DFT results

| formula | space group | system | method | result |
|---|---|---|---|---|
| Al₇BN₈ | No. 8 | Hf on the B site, chemically ordered alloy | HSE06 | d_min(Hf–N), q = +1 2.05 angstrom; Hf dopant offset from the lattice site at q = +1 0.17 angstrom; d_min(Hf–N), q = -1 2.04 angstrom; Hf dopant offset from the lattice site at q = -1 0.20 angstrom |
| GaAl₇N₈ | No. 8 | Hf on the Al site, atomically ordered alloy, substitution at the 4b Wyckoff site, 4 neighbouring N atoms, average site–N distance 1.89 Å | HSE06 | d_min(Hf–N), q = +1 2.02 angstrom; Hf dopant offset from the lattice site at q = +1 0.06 angstrom; d_min(Hf–N), q = 0 2.03 angstrom; Hf dopant offset from the lattice site at q = 0 0.16 angstrom; d_min(Hf–N), q = -2 2.01 angstrom; Hf dopant offset from the lattice site at q = -2 0.40 angstrom |
| boron nitride | No. 216 | Hf on the B site | r2SCAN | d_min(Hf–N), q = +1 1.88 angstrom; Hf dopant offset from the lattice site at q = +1 0.03 angstrom |